Sc2MgRh5Si2 (space group P4/mbm) by DFT-r2SCAN => ω<sub>p</sub> 3.21 eV, rms electron group velocity at E<sub>F</sub> 4.89 ×10⁵ m/s, figure of merit ρ<sub>0λ</sub> 24.6 ×10⁻¹⁶ Ω m², minimum plasma frequency 1.51 eV, highest plasma frequency ω<sub>p</sub> in any direction 5.12 eV, ρ × λ (best axis) 10.1 ×10⁻¹⁶ Ω m²